First-principles data

r²SCAN+rVV10 predicts that HBr adsorbed on hydroxylated β-Ga2O3(010), with 5.8 terminal OH and 5.8 bridging OH per nm² (coverage 0.73 per nm², intact) (remark: not checked against measurements; at best metastable, as a reacted form is lower in r2SCAN+rVV10) has an adsorption energy (negative if bound) of -0.40 eV.
rev-vdW-DF2 gives CH3CH2CHC_ads on ruthenium (0001) a net Bader charge on the adsorbate of -0.51 e, a work function change on adsorption (one adsorbate per 1.02 nm²) of -0.51 eV and a highest harmonic wavenumber of the adsorbate of 3016 cm-1.
transition-state theory on rev-vdW-DF2//r²SCAN+rVV10 predicts that MoCl5 adsorbed on a full inhibitor layer of hexanethiol (bound by HexSH + OH* → C6H13S* + H2O; 4.5 per nm²) on OH-terminated amorphous Al2O3 (7.2 OH nm⁻²) (supercell area 1.11 nm², p_gas = 10 Pa) (remark: not checked against measurements; one patch of a glass that a learned potential made; the adsorbed precursor has a lower state, perhaps behind a barrier; the slab has a lower form; with estimated vibrations) has a log10 of the equilibrium fractional coverage by the intact molecule, ignoring reactions (400 °C) of -9.8.
ωB97M-V//ωB97X-D3(BJ) predicts that the gas-phase abstraction Ru(dmbd)(CO)3 + H → Ru(CH3C(CH2)C(CH2)CH2)(CO)3 + H2 (dmbd: 2,3-dimethylbutadiene) (remark: this method missed its lab check on activation energies) has an activation enthalpy at 298 K (from separated reactants, doublet path) of 31.9 kJ/mol.
RPBE + transition-state theory with r²SCAN vibrations gives a native Ta interstitial in tantalum trialuminide (Al3Ta) (I4/mmm, no. 139) (D0_22 structure) (remark: the same calculation in r2SCAN missed its lab check on diffusion in compounds; its lowest form is Ta on Al's site plus Al interstitial) a log10 of the defect's own diffusion coefficient in cm²/s at 300 °C (along c) of -19.9.
HSE06 on r²SCAN geometries gives an O atom (bonded to 2 Ga and 2 Zn; 3.59 Å from the defect) at interstitial H (charge +1; as a hydroxyl; nearest metals Ga at 2.4 Å, Zn at 2.5 Å, Zn at 2.5 Å, Zn at 2.6 Å and Zn at 2.8 Å) in a-GaZnO (Ga:Zn = 1:2) (remark: such values missed their lab check; a learned potential made the glass; includes a lasting rearrangement of the glass) a quadrupole coupling C_Q of ¹⁷O of -3.31 MHz.
harmonic transition-state theory on rev-vdW-DF2 predicts that the elementary step CH3CHCH* → CH3CCH* + H* at the N/Ti-terminated (100) surface of TiN (remark: this method missed its lab check on barriers) has a log10 of the forward rate constant in s⁻¹ (200 °C) of -3.3, a log10 of the forward rate constant in s⁻¹ (300 °C) of -0.5, a log10 of the forward rate constant in s⁻¹ (400 °C) of 1.4 and a log10 of the backward rate constant in s⁻¹ (300 °C, per site at unit coverages) of 10.5.
DFT-HSE06 predicts that Li2MgPb (Fm-3m) (r2SCAN structure) has a ballistic conductance per area (across the (001) plane) of 0.368 ×10¹⁵ S/m², a ballistic conductance per area (across the (110) plane) of 0.390 ×10¹⁵ S/m² and a ballistic conductance per area (across the (111) plane) of 0.397 ×10¹⁵ S/m².
DFT-PBEsol gives H replacing C in 3C-carborundum (F-43m, no. 216) (q = +1, off-site relaxation to a geometry resembling H_i + neighboring vacancy) (remark: from a small supercell, whose images affect the defect strongly) a distance from H to Si (the 2 nearest Si among the neighbors of H and of its starting site) of 1.65 Å, a stretching force constant between H and Si (the 2 nearest Si among the neighbors of H and of its starting site) of 2.3 eV/Å², a distance from H to Si (the 3rd to 4th nearest Si among the neighbors of H and of its starting site) of 2.64 Å and a stretching force constant between H and Si (the 3rd to 4th nearest Si among the neighbors of H and of its starting site) of 0.8 eV/Å².
LAK on r²SCAN geometries gives an In atom (neighbours O at 2.03, 2.19, 2.24, 2.31 and 2.39 Å; nearest metal Ga at 3.26 Å; 1.79 Å from the defect) at an O vacancy holding one H (charge 0; as H on metal; the missing O was bonded to 3 In and 1 Ga; nearest metals In at 1.8 Å, In at 1.9 Å, In at 2.5 Å, In at 3.3 Å and In at 3.4 Å) in amorphous multicomponent oxide with In, Ga and Zn cations in a mole ratio of 4:1:1 (remark: not checked against measurements; a learned potential made the glass; it may ionize in a larger cell; the isotropic part lacks core polarization; this form is never the stable one in HSE06) an isotropic ¹¹⁵In hyperfine coupling of 1517 MHz, a principal ¹¹⁵In hyperfine value (smallest in size) of 1465 MHz, a principal ¹¹⁵In hyperfine value (middle in size) of 1470 MHz and a principal ¹¹⁵In hyperfine value (largest in size) of 1616 MHz.
ωB97X-D3(BJ) gives gaseous BMe(OMe) (name: methoxo(methyl)boron) a Hirshfeld charge on the B atom of 0.13 e, a Hirshfeld charge on the methyl ligand of -0.06 e, a Hirshfeld charge on the methoxo ligand of -0.07 e, a Hirshfeld spin population on the B atom of 0.73, a Hirshfeld spin population on the methyl ligand of 0.13 and a Hirshfeld spin population on the methoxo ligand of 0.14.
RPBE on r²SCAN geometries gives silicon interstitial in amorphous TaN (starting positions at the largest voids, after relaxation, mean over sites) (remark: not checked against measurements; a learned potential made the glass; the glass settled further at some sites) a solution energy (against bulk Si) of 0.68 eV.
r²SCAN+rVV10 predicts that a (100)-oriented TiO2/GeO2 superlattice in the rutile structure (stacking: 1/3 cation planes, applied stress: none, space group: P2/m, reference axes: ideal rutile cell) (remark: this method missed its lab check; undoped rutile TiO2 comes out much too soft) has a soft-mode frequency along a of 290 cm-1, a soft-mode frequency along b of 266 cm-1, a soft-mode frequency along c of 116 cm-1, a soft-mode share of the ionic permittivity along a of 0.52, a soft-mode share of the ionic permittivity along b of 0.28 and a soft-mode share of the ionic permittivity along c of 0.61.
LAK on r²SCAN geometries gives the F-43m phase of SiGe with N-for-Ge substitution at 6.25% of the Ge positions (doping level 1.5×10²¹ cm⁻³) (ordered alloy host, periodically repeated neutral impurities of 3m point symmetry, r2SCAN lattice of the dopant-free host, spin-orbit coupling not included) (remark: not checked against measurements; another form is close in energy, and other methods may prefer it; other states lie between the host-like edges) a calculated change in the band gap on doping (between the host-like band edges) of -0.008 eV.
LAK on r²SCAN geometries gives an O atom (neighbours Zn at 1.82 Å (which has 3 O), Zn at 1.96 Å (4 O), Zn at 1.99 Å (5 O); 2.85 Å from the defect) with the most spin in its sphere at an O vacancy (charge +1; the missing O was bonded to 1 In and 4 Zn; nearest metals Zn at 2.0 Å, Zn at 2.0 Å, Zn at 2.0 Å, In at 2.5 Å and Zn at 2.7 Å) in a-InZnO (In:Zn = 1:5) (remark: not checked against measurements; a learned potential made the glass; it may ionize in a larger cell; this form is never the stable one in HSE06) an isotropic ¹⁷O hyperfine coupling of -48.1 MHz, a principal ¹⁷O hyperfine value (smallest in size) of -32.3 MHz, a principal ¹⁷O hyperfine value (middle in size) of -32.5 MHz and a principal ¹⁷O hyperfine value (largest in size) of -79.7 MHz.
B2GP-PLYP-D3(BJ)//ωB97X-D3(BJ) gives the gas-phase dissociation HfCl4(PH3) → HfCl3(PH3) + Cl (remark: not checked against measurements) a bond dissociation energy at 0 K of 5.15 eV.